Computed values

Within PBEsol, InBN2 (R3m) is found to have a hole conductivity effective mass (directional harmonic mean) of 0.297 m_e.